According to optB86b-vdW on r2SCAN geometries, Pt dissolved in TaSi₂ (P6₂22) (rich limits from the elemental reference phases or the onset of spontaneous vacancy formation, neglecting secondary compound phases) (remark: the same calculation in r2SCAN missed its lab check) has an equilibrium activation energy of diffusion by Si vacancies, from its most stable site (Ta-rich) of 2.15 eV and an equilibrium activation energy of diffusion by Si vacancies, from its most stable site (Si-rich) of 2.83 eV.

According to r²SCAN, a Ga atom (with a share of the trapped electrons; neighbours O at 1.87, 1.87 and 1.98 Å; nearest metal In at 2.60 Å; 1.51 Å from the defect) at an O vacancy holding one H (charge -1; as H on metal; the missing O was bonded to 2 In and 1 Ga; nearest metals Ga at 1.5 Å, In at 1.8 Å, In at 2.3 Å, Zn at 3.1 Å and Zn at 3.2 Å) in amorphous InGaZnO4 (cooled at 3 K/ps) (remark: not checked against measurements; a learned potential made the glass; it may ionize in a larger cell; metals trap two of the electrons, and in HSE06 such forms are almost never as stable as charge +1; without the cell's charged background, about 0.2 eV higher per unit of positive charge; with the core hole its sign may differ) has an initial-state Ga 1s binding-energy shift (relative to its element's mean in the defect-free film) of 0.02 eV and an initial-state Ga 1s binding-energy shift (relative to the same atom without the defect) of 0.05 eV.